magnesium thiogallate (P-3m1) | optB86b-vdW | magnetic moment per atom: 0.00 Bohr magnetons per atom
KMgP (P63/mmc) | HSE06 | V/N: 27.5 Å³/atom